| compound | symmetry | system | functional | remark | result |
|---|---|---|---|---|---|
| BaHgSnTe4 | P4/nbm | - | r2SCAN+rVV10 | - | calculated bandgap energy 0.68 eV |
| MgSO3·5H2O | P1 | - | HSE | - | calculated bandgap energy 6.26 eV |
| Nb1 Sb1 Se4 | Cmc2_1 | - | r2SCAN+rVV10 | - | crystallographic density Dx 6.10 g/cm3; E_hull (compound itself excluded from the hull) 37 meV atom⁻¹; E_coh 4.00 eV atom⁻¹; DOS(EF) 0.03 per eV per atom |
| Ag1 Cr1 S2 | P6_3mc | (10-10) facet | r²SCAN | - | ionization potential (IP) 5.52 eV |
| Mg1 Na4 O6 W1 | P-1 | - | HSE | - | calculated bandgap energy 4.92 eV |
| O3 Si1 Zn1 | R3c | - | r²SCAN | - | net spin moment 0.00 μ_B/atom |
| Mg3 Mn2 N4 | C2/c | - | r²SCAN | - | crystallographic density Dx 4.07 g/cm3; E_hull (compound itself excluded from the hull) 192 meV atom⁻¹; E_coh 4.06 eV atom⁻¹ |
| As4 Si1 V4 | Pmc2_1 | - | r2SCAN+rVV10 | - | crystallographic density Dx 6.36 g/cm3; E_hull (compound itself excluded from the hull) 41 meV atom⁻¹; E_coh 4.66 eV atom⁻¹; DOS(EF) 0.20 per eV per atom |
| Cr4 P3 Sb2 | Pmn2_1 | - | r2SCAN+rVV10 | the magnetic order is undecided | largest atomic magnetic moment 3.19 μB; magnitude of the spin polarisation of the Fermi-level density of states 27 %; energy of the lowest non-ferromagnetic order relative to the ferromagnetic state -52 meV per magnetic atom |
| Mo1 Nb2 Zn6 | I4/mmm | - | r²SCAN | - | average volume per atom 14.8 Å^3/atom |
| Mg3O2(SeO3) | P-1 | - | r2SCAN+rVV10 | - | average volume per atom 10.4 Å^3/atom |
| Co1 Fe10 Mg4 O20 | I4_1/a | - | r2SCAN+U | - | shear elastic modulus 74 GPa; Young modulus 195 GPa |
| Pb3Fe4O9 | R-3 | - | r2SCAN+U | - | largest atomic magnetic moment 4.00 μB; saturation magnetisation μ_0M_s 0.11 T; energy of the lowest non-ferromagnetic order relative to the ferromagnetic state -248 meV per magnetic atom |
| Ca3 In1 P4 Ru1 | P-4m2 | - | r²SCAN | - | crystallographic density Dx 3.81 g/cm3; E_hull (compound itself excluded from the hull) 149 meV atom⁻¹; E_coh 4.09 eV atom⁻¹; DOS(EF) 0.22 per eV per atom |
| Cu1 Si2 | P-3m1 | - | r²SCAN | - | average volume per atom 16.4 Å^3/atom |
| NbV2Se2 | P-3 | - | r2SCAN+rVV10 | - | K0 64 GPa |
| As4 Bi1 Cd4 Na1 | P2/m | (201) facet | r2SCAN+rVV10 | - | surface formation energy 0.51 J m-2 |
| Mo1 O5 Ta1 | C2/c | - | spin-polarised G₀W₀@HSE06 (with r2SCAN+U's spin-orbit coupling added) | - | energy separation between spin-up and spin-down conduction band minima from one-shot GW on HSE06 with spin-orbit interaction 0.30 eV; QP band gap Eg (G0W0/HSE06, with SOC) 1.74 eV; HSE06+G0W0+SOC energy of the lowest empty d level relative to the conduction band minimum 0.00 eV |
| Co2MnO5(OH) | Pmn21 | - | r²SCAN | the magnetic order is undecided | net spin moment 0.00 μ_B/atom |
| ZnAlN | P3m1 | - | r²SCAN | - | average volume per atom 12.2 Å^3/atom |
| Ga2 Nb1 O5 | P-1 | - | HSE | - | formation enthalpy -2.19 eV atom⁻¹ |
| Sc5C2 | R-3m | - | r²SCAN | - | formation enthalpy -0.39 eV atom⁻¹ |
| Al1 Fe5 Mo2 O12 | R3 | - | r2SCAN+U | - | net spin moment 0.00 μ_B/atom |
| Mg2 O7 Ta2 | P-1 | spin polarization neglected | r²SCAN | - | average volume per atom 11.3 Å^3/atom |